{"formula": "Ir2Te3", "sg": "Pbcn", "xc": "PET-OMAD-S+D3(BJ) (machine-learned potential)", "E_form [eV/atom]": -0.15}
{"formula": "ordered Cs0.5Rb0.5Br0.5I0.5", "sg": "P4/mmm", "case": "point defect S_Br, on 1 of 8 sublattice sites", "xc": "r2SCAN", "lattice parameter along the a axis [Å]": 5.284, "c lattice constant [Å]": 7.309, "mean dopant–neighbour distance over the 6 closest atoms [Å]": 3.673, "change in average atomic volume [%]": -0.356}
{"formula": "MoNTi", "sg": "P4/nmm", "case": "(100) face, 6.1 Å thick layer", "xc": "r2SCAN", "density of electronic states g(E) within roughly 0.2 eV on either side of the Fermi level [states/eV per atom]": 0.898}
{"formula": "SrRh2Ga2", "sg": "P4/nmm", "case": "(100) surface, 8.7 Å film", "xc": "PBEsol", "work function [eV]": 3.79}
{"formula": "BaGaIrSr", "sg": "R3m", "case": "(11-20) face, 8.7 Å thick layer", "xc": "PET-OMAD-S (machine-learned potential)", "γ_surf [J m⁻²]": 0.52}
{"formula": "Hf6NiSe2", "sg": "P-62m", "xc": "r²SCAN-L", "remark": "doubtful: it includes the strain energy of another functional's geometry", "E_form [eV/atom]": -0.59}
{"formula": "AlCuMo3Nb3", "sg": "R3", "xc": "PBEsol", "density of electronic states g(E) within roughly 0.4 eV on either side of the Fermi level [states/eV per atom]": 1.079}
{"formula": "ZrNbGa", "sg": "P4/nmm", "case": "(100) surface, 3.8 Å film", "xc": "r²SCAN+D3(BJ)-ATM", "density of electronic states g(E) within roughly 0.2 eV on either side of the Fermi level [states/eV per atom]": 1.200}
{"formula": "ScCu8Sn3", "sg": "P3m1", "case": "neutral Cu vacancy (site 3 of 4), 36-atom cell, from the pure elements", "xc": "r2SCAN", "energy of formation [eV]": 0.69}
{"formula": "Cs2K2Sb2Zn", "sg": "R-3m", "case": "point defect Ge_Sb, on 1 of 8 sublattice sites", "xc": "HSE06", "remark": "doubtful", "calculated largest gap near EF [eV]": 0.718, "calculated ε(lowest unoccupied) − ε(highest occupied) [eV]": 0.718}
{"formula": "La2PPd2Pt6", "sg": "Cm", "case": "point defect V_Pt^{×} (6-fold site), supercell of 33 atoms", "xc": "r2SCAN", "avg. 1NN radial relaxation around the defect (+ outward, − inward) [Å]": -0.045, "maximum host-atom displacement [Å]": 0.176}
{"formula": "titanite-type CaGe2O5", "sg": "C2/c", "case": "Mg substituting for Ge (4-fold site), 12.5% Mg", "xc": "HSE06", "remark": "doubtful", "calculated largest gap near EF [eV]": 2.317}